When the decomposition of adsorbed SiHI2 to adsorbed SiHI and adsorbed I on the silicon-terminated (10-11) face of hexagonal MoSi2 is calculated with RPBE//rev-vdW-DF2 (remark: not checked against measurements; the surface itself rearranges; an adsorbate has partly split), the reaction energy for separately adsorbed reactants and products is -0.60 eV. When the reaction Ti(CH2)* → Ti* + CH2* on Si-terminated C54-TiSi2(111) is calculated with optB88-vdW//rev-vdW-DF2 (remark: this method puts whole depositions too far uphill), the reaction energy for separately adsorbed reactants and products is 0.25 eV. When the reaction Ru(CH2CHCH2)2(cod)* → Ru(CH2CHCH2)2* + cod* on Ru(0001) (cod: 1,5-cyclooctadiene) is calculated with RPBE//rev-vdW-DF2 (remark: this method puts whole depositions too far uphill), the reaction energy for separately adsorbed reactants and products is -1.07 eV. We ran r2SCAN+rVV10//rev-vdW-DF2 on the surface step CH3C* + O* → CH2C* + OH* on the (111) face of iridium (remark: not checked against measurements) and found that its reaction energy for separately adsorbed reactants and products is 0.37 eV.